Within r2SCAN, rhombohedral ZnGeTi₂O₆ in #146 (-3% (0001) biaxial strain, out-of-plane dimension fixed) is found to have an avg. NN distance r_NN of 1.896 Å, a shortest O–neighbor distance in the first coordination shell of 1.852 Å and a largest O–ligand distance in the first coordination shell of 2.028 Å.